Simulation summary

Compound, Symmetry, Case, Method, Seebeck coefficient at 600 K (doping 1e+18 per cm³) [μV/K], Seebeck coefficient at 600 K (doping 1e+19 per cm³) [μV/K], Seebeck coefficient at 600 K (doping 1e+20 per cm³) [μV/K], Seebeck coefficient at 600 K (doping 1e+21 per cm³) [μV/K]
rhombohedral AgRhS2, R-3m, negative charge carriers (e⁻), HSE06+SOC, -601, -403, -213, -77